DFT results

r2SCAN meta-GGA gives an O atom (bonded to 2 In and 2 Ga; to 1 In, 2 Ga and 1 Zn without the defect; 2.03 Å from the defect) at an O vacancy (charge +2; the missing O was bonded to 3 In; nearest metals In at 2.2 Å, In at 2.3 Å, In at 2.4 Å, Zn at 2.8 Å and Ga at 3.4 Å) in InGaZnO4 (amorphous, quench rate = 3 K/ps) (remark: not checked against measurements; a learned potential made the glass; includes a lasting rearrangement of the glass; without the cell's charged background, about 0.2 eV higher per unit of positive charge; with the core hole its sign may differ) an initial-state O 1s binding-energy shift (relative to its element's mean in the defect-free film) of 0.57 eV and an initial-state O 1s binding-energy shift (relative to the same atom without the defect) of 0.49 eV.